We ran RPBE on K2SiO3 (P21/c) (remark: it relaxed far from the starting structure) and found that its E_form is -2.19 eV/atom. In experiments on K2SiO3 (phase not stated), the formation enthalpy is -372.5 kcal/mol (298 K). When ZrSnS3 (Pnma) is calculated with HSE06, the E_form is -1.24 eV/atom. We ran HSE06+D3 on K2B4O7 (P-1) and found that its E_form is -2.54 eV/atom. As measured, K2B4O7 (phase not stated) has a formation enthalpy of -796.9 kcal/mol, or -2.658 eV/atom (polycrystal, 298 K, solution calorimetry). When witherite (BaCO3) is calculated with optB88-vdW, the E_form is -2.46 eV/atom. In experiments on it, the formation enthalpy is -1219 kJ/mol (witherite, 298 K).